DFT results

Task: estimate the GGA-PBEsol result for orthorhombic Cu-Al-Ga compound Cu5Al2Ga [Fmmm].
Answer: mean atomic volume 12 Å³ per atom

Task: estimate the PBEsol+DMFT result for BaRh6Si4 [P-6m2].
Answer: largest long-lived d-shell local moment in the paramagnetic state 0.039 μB and maximum equal-time d-shell moment 1.166 μB

Task: estimate the r²SCAN result for a tetragonal Ta-Pt-Zn compound TaPtZn2(110) slab [P4mm] (slab thickness = 8.0 Å).
Answer: mean NN distance 2.623 Å, slab thickness between the outermost nuclei 6.839 Å and shortest nearest-neighbor distance 2.588 Å

Q: What does HSE12 give for monoclinic HfW3Pd4Si4 (hafnium tungsten palladium silicide) [Pm]?
A: The mean atomic volume is 15 Å³ per atom.

Task: estimate the PBEsol+DMFT result for tetragonal LaRu2GeP [I4mm].
Answer: largest long-lived d-shell local moment in the paramagnetic state 0.062 μB, maximum equal-time d-shell moment 1.455 μB and quasi-particle mass in units of the bare band mass 1.073

Q: What does r²SCAN give for orthorhombic Zr-Ti-Nb-Bi compound ZrTi5NbBi [Amm2]?
A: The θD from elastic constants is 302.0 K.

Task: estimate the HISS result for orthorhombic NiTeO4 [Imma] (remark: not the ground state).
Answer: net magnetic moment μ 0.3 μB per atom

Task: estimate the r2SCAN-L result for the (110) surface of LiScPdGe [F-43m] (6.6 Å film) (remark: doubtful: it includes the strain energy of another functional's geometry).
Answer: surface energy γ 1.1 J m⁻²